First-principles data

Q: What does HISS give for AlZn₂PdPt₂Ti₃ (010) in Amm2 (12.8 Å thin film)?
A: The work function is 4.54 eV.